- zirconium niobium chloride ZrNb6Cl18 in R-3: r2SCAN+rVV10 volume 24.6 A^3/atom
- Mg-Ga-Sn compound Mg8Ga2Sn in C2/m: r2SCAN volume-normalised absorption cross-section of a small spherical particle in water over 400–700 nm 7.6 μm²/μm³, volume-normalised absorption cross-section of a small spherical particle in water over 700–1350 nm 2.9 μm²/μm³
- FeSb3(PO4)6 in R3: r2SCAN+U calculated direct band gap 3.52 eV, calculated band-gap energy (incl. SOC) 3.48 eV
- strontium scandium fluoride SrScF5 in Immm: r2SCAN volume 17.4 A^3/atom
- Ga9As8N in P1: r2SCAN calculated E_gap 0.33 eV
- Ti-Rh-Sn compound TiRhSn in Cm: r2SCAN bulk modulus K 139 GPa
- scandium germanide Sc5Ge2 in C2/c: r2SCAN max. atomic-sphere spin moment ms 0.30 μ_B
- bismuth magnesium iridium oxide Bi2MgIrO6 in P21/c: r2SCAN average QTAIM charge of Bi 1.93 e, average QTAIM charge of Mg 1.76 e, average QTAIM charge of Ir 1.71 e, average QTAIM charge of O -1.22 e
- Y4GaCBi in Cmcm: r2SCAN number of electrons in occupied 4d states per Y atom 1.9, number of electrons in occupied 4s states per Ga atom 1.3, EF-referenced center of mass of the occupied Ga 4s partial DOS -6.02 eV, number of electrons in occupied 4p states per Ga atom 2.7, EF-referenced center of mass of the occupied Ga 4p partial DOS -1.25 eV, number of electrons in occupied 2p states per C atom 3.3
- LiCa2AcSe4 in P2/m: r2SCAN+rVV10 heat of formation -2.11 eV per atom
- Ca-Au-Al compound CaAu4Al2 in I4/mmm: r2SCAN average QTAIM charge of Ca 1.44 e, average QTAIM charge of Au -1.12 e, average QTAIM charge of Al 1.52 e
- Pd2Ag in I4/mmm: r2SCAN heat of formation -0.04 eV per atom